First-principles data

Within HSE06@PBE, P substituting for Se in Na2MgSe2 in Ibam (1 in 12) is found to have a calculated widest DOS gap near the Fermi level E_F of 1.315 eV, a calculated gap between the highest occupied and lowest unoccupied levels of 1.164 eV, a total spin magnetic moment of the cell of 1 μ_B and a maximum local spin moment of 0.251 μ_B.
Na2CoRuO4 in C2/m was studied in DFT-PBE, where its enthalpy of formation equals -1.15 eV atom⁻¹.
Within PBE+D3(BJ), monoclinic ordered BiSbTe0.5Se2.5 in Pm, monoclinic is found to have an enthalpy of mixing ΔH_mix from the R3m end members BiSbTe3 and BiSbSe3 of -7.415 meV atom⁻¹.
Within hybrid DFT (HSE06), monoclinic BiAs3Sb4Se6Te6 in Pm, monoclinic (remark: doubtful: the step to a band edge, which was taken from another method's bands, may not hold here) is found to have a calculated bandgap of 0.25 eV.
a trigonal ordered Cd0.5Hg0.5S(11-20) slab in P3m1, trigonal (thickness t = 6.2 Å) was studied in PW91, where its electron affinity χ equals 4.23 eV.
Within DFT (r2SCAN), a neutral B vacancy in calcite-type GaBO3 in R-3c (40-atom cell) is found to have a mean outward relaxation of the nearest neighbours around the defect of 0.038 Å and a largest host-atom relaxation distance of 0.041 Å.
A 2D sheet of monoclinic ordered W0.5Mo0.5Se1.5Te0.5 in C2/m, monoclinic (1L) was studied in rev-vdW-DF2, where its electron effective mass equals 0.53 mₑ.
Within PET-OMat-S (machine-learned potential), a Te_As center in orthorhombic ordered AlP0.75As0.25 in Amm2, orthorhombic (-1.2% biaxial strain in the (001) plane, 1/4 doping) is found to have a substitution energy of 0.75 eV.
tetragonal GaAlTeO6 in P-421m, tetragonal was studied in SevenNet-l3i5 (machine-learned potential), where its wavenumber of the lowest-lying optical phonon at the Brillouin zone centre (negative if imaginary) equals 125.7 1/cm.
Within DFT-PBE, a V_Zr[0] center (site 4 of 4) in triclinic Zr8CN7 in P-1, triclinic (32-atom supercell, elemental reference states) is found to have an energy of formation of 3.09 eV.
Within SevenNet-0+D3(BJ) (machine-learned potential), TiSn2Si3O12 in P2 is found to have a transverse sound velocity v_t of the polycrystalline aggregate of 2.133 km s⁻¹ and a Debye temperature from elastic constants of 284.5 K.
Within DFT-PBEsol, rhombohedral LiInS2 in R3m, rhombohedral is found to have a lattice parameter a of 3.758 Å, a unit cell dimension c of 19.98 Å, a D_calc of 3.789 g/cm^3, an average nearest-neighbor distance of 2.468 Å and a smallest interatomic separation of 2.395 Å. Experimentally, LiInS2 (Pna21) has a density of 3.44 g/cm³ (single crystal, annealed, rose-coloured).